Simulation summary

LAK run on Ru2Si (P6_3/mmc) (remark: doubtful: it includes the strain energy of another functional's geometry) finished: ΔHf = -0.12 eV atom⁻¹
HISS run on tantalum arsenide (I4_1md), -1% strain applied along the [100] axis finished: strain energy per atom = 1.415 meV/atom, uniaxial stress (tension positive) = -2.650 GPa
OFR2 run on BaCaCo2Si2 (P4mm) finished: ΔHf = -0.50 eV atom⁻¹
DFT-r2SCAN run on RbFeF6 (R-3), at the lattice parameters of KFeF6 finished: Voigt–Reuss–Hill shear modulus = 14.34 GPa, Young's modulus (Voigt–Reuss–Hill average) = 38.08 GPa, C11 = 67.40 GPa, C12 = 25.30 GPa, C13 = 15.17 GPa, C33 = 86.87 GPa